monoclinic HfO2 (P21/c), Sn on Hf's site next to interstitial O, charge -1, spin 1/2, about C1 symmetry, nucleus: Hf with 8 O at 2.05 to 2.33 Å, 2.18 Å from the atom with the most spin / DD-PBE0 on HSE06 geometries (remark: this charge is never the stable one; the isotropic part lacks core polarization) / ¹⁷⁷Hf Fermi contact hyperfine interaction -20.5 MHz / ¹⁷⁷Hf anisotropic hyperfine parameter b (A∥ = a + 2b) -0.65 MHz